Calculated properties

PET-MAD, harmonic, on a structure that the potential relaxed and DFT didn't gives YAg2Zn3 (P6/mmm) (element: Y) a one-dimensional root-mean-square displacement of yttrium at 298 K (MLIP) of 0.106 Å.